Simulation summary

At the r2SCAN level, ordered Mg₀.₅Zn₀.₅O (space group Pm, no. 6) shows a d_min(Zn–any atom) of 1.978 Å.